First-principles data

Q: What does DFT-HSE06 give for the C_O-C_O complex in beta-Ga2O3 (charge +1, spin 1/2, on the O site with 3 Ga at a mean 1.91 Å and the O site with 3 Ga at a mean 1.91 Å, about Ci symmetry, nucleus: O with 3 Ga at 1.83 to 1.95 Å, 2.72 Å from the atom with the most spin, mean of 2 alike)?
A: The smallest-magnitude principal value of the ¹⁷O hyperfine tensor is -3.60 MHz, the intermediate-magnitude principal value of the ¹⁷O hyperfine tensor is -3.95 MHz, the ¹⁷O principal hyperfine coupling constant (largest in magnitude) is -13.2 MHz and the core-polarization contribution to the ¹⁷O isotropic hyperfine coupling constant is 2.45 MHz.

Q: What does DFT-HSE06 give for the Y_Hf-H_i complex in polar orthorhombic HfO2 (Pca2_1) (charge -1, spin 1/2, about C1 symmetry, nucleus: O with 4 Hf at 2.10 to 2.27 Å and 1 H at 2.29 Å, 2.29 Å from the atom with the most spin) (remark: this charge is never the stable one; the electron may be partly the host's own)?
A: The smallest-magnitude principal value of the ¹⁷O hyperfine tensor is -19.2 MHz, the intermediate-magnitude principal value of the ¹⁷O hyperfine tensor is -19.2 MHz, the ¹⁷O principal hyperfine coupling constant (largest in magnitude) is -37.2 MHz and the core-polarization contribution to the ¹⁷O isotropic hyperfine coupling constant is 4.38 MHz.

Q: What does DFT-HSE06 give for the La_Al-Y_Al complex in α-Al2O3 (charge +2, spin 1, about C1 symmetry, nucleus: O with 2 Al at 1.88 to 1.95 Å, 1 O at 2.14 Å, 1 La at 2.22 Å and 1 Y at 2.26 Å, 6.04 Å from the atom with the most spin)?
A: The smallest-magnitude principal value of the ¹⁷O hyperfine tensor is -4.14 MHz, the intermediate-magnitude principal value of the ¹⁷O hyperfine tensor is -4.83 MHz, the ¹⁷O principal hyperfine coupling constant (largest in magnitude) is -104 MHz and the core-polarization contribution to the ¹⁷O isotropic hyperfine coupling constant is 28.1 MHz.

Q: What does DFT-HSE06 give for the Al_Hf-N_O complex in Hf1 O4 Zr1 (Pc) (polar orthorhombic phase, Hf and Zr in alternate (001) planes, charge +1, spin 1/2, on the O site with 2 Hf and 1 Zr at a mean 2.11 Å, about C1 symmetry, nucleus: O with 1 Al at 1.92 Å and 2 Zr at 2.05 to 2.14 Å, 2.66 Å from the atom with the most spin)?
A: The smallest-magnitude principal value of the ¹⁷O hyperfine tensor is -2.22 MHz, the intermediate-magnitude principal value of the ¹⁷O hyperfine tensor is -2.39 MHz, the ¹⁷O principal hyperfine coupling constant (largest in magnitude) is -12.0 MHz and the core-polarization contribution to the ¹⁷O isotropic hyperfine coupling constant is 2.32 MHz.

Task: estimate the DFT-HSE06 result for the Sn_Si-Sn_Si complex in α-quartz SiO2 (P3_221) (charge -1, spin 1/2, about C1 symmetry, nucleus: O with 1 Si at 1.59 Å and 1 Sn at 1.95 Å, 3.57 Å from the atom with the most spin) (remark: a lower, rearranged state exists).
Answer: smallest-magnitude principal value of the ¹⁷O hyperfine tensor -78.9 MHz, intermediate-magnitude principal value of the ¹⁷O hyperfine tensor -79.3 MHz, ¹⁷O principal hyperfine coupling constant (largest in magnitude) -97.5 MHz and core-polarization contribution to the ¹⁷O isotropic hyperfine coupling constant 3.33 MHz

Task: estimate the DFT-HSE06 result for the Sr_Zr-Ta_Zr complex in monoclinic ZrO2 (charge -2, spin 1/2, about C1 symmetry, nucleus: O with 1 Ta at 2.04 Å and 2 Zr at 2.09 to 2.15 Å, 2.04 Å from the atom with the most spin).
Answer: smallest-magnitude principal value of the ¹⁷O hyperfine tensor -1.90 MHz, intermediate-magnitude principal value of the ¹⁷O hyperfine tensor 5.93 MHz, ¹⁷O principal hyperfine coupling constant (largest in magnitude) 7.78 MHz and core-polarization contribution to the ¹⁷O isotropic hyperfine coupling constant 0.46 MHz

Task: estimate the DFT-HSE06 result for the V_Y-H_i complex in bixbyite Y2O3 (charge -1, spin 1/2, on the Y site with 6 O at a mean 2.28 Å, about C1 symmetry, nucleus: O with 3 Y at 2.15 to 2.19 Å, 3.25 Å from the atom with the most spin, mean of 2 alike) (remark: this charge is never the stable one).
Answer: smallest-magnitude principal value of the ¹⁷O hyperfine tensor 0.48 MHz, intermediate-magnitude principal value of the ¹⁷O hyperfine tensor 0.68 MHz, ¹⁷O principal hyperfine coupling constant (largest in magnitude) -9.62 MHz and core-polarization contribution to the ¹⁷O isotropic hyperfine coupling constant 2.83 MHz

Task: estimate the DFT-HSE06 result for Li on Mg's site next to N on O's site in MgO (Fm-3m) (charge 0, spin 1, about C2v symmetry, nucleus: O with 6 Mg at 2.09 to 2.13 Å, 2.96 Å from the atom with the most spin, mean of 4 alike).
Answer: smallest-magnitude principal value of the ¹⁷O hyperfine tensor 0.48 MHz, intermediate-magnitude principal value of the ¹⁷O hyperfine tensor 0.51 MHz, ¹⁷O principal hyperfine coupling constant (largest in magnitude) -7.96 MHz and core-polarization contribution to the ¹⁷O isotropic hyperfine coupling constant 2.11 MHz